1. initially bare α-Al2O3(0001), then modified (added HF: 0.7 per nm²), recoil ejection of F from the surface, one trajectory with 8.389 eV imparted along the outward normal to the topmost atom, F, held to the surface by 1 F-Al bond, 1.37 nm² surface cell at 0 K: r2SCAN molecular dynamics (remark: the fragment may still share charge with the slab where its flight was stopped) maximum attractive force on the departing F atom 3.97 eV/Å, displacement of F along the outward surface normal at the maximum restoring force 0.45 Å, polar emission angle as the F comes clear of the surface 3 °, lateral translational energy of F upon detachment from the surface 0.01 eV, lattice kinetic energy as the departing F atom clears the slab 0.26 eV, maximum substrate atom displacement at the moment of F escape 0.33 Å